DFT results

- Cs2PdH2 (space group I4/mmm), neutral H vacancy (VH), 25 atoms per supercell, pure elements as reference: optPBE-vdW (remark: doubtful: it includes the strain energy of another functional's geometry) E_f 1.41 eV
- VWTi2C4 (space group C2/m): r2SCAN meta-GGA lattice parameter a 5.242 Å, b lattice parameter 3.029 Å, c-axis length 10.11 Å, calculated density 7.951 g/cm3, average distance from each atom to its closest neighbor 2.137 Å, average nearest-neighbor distance around V (CN = 6) 2.108 Å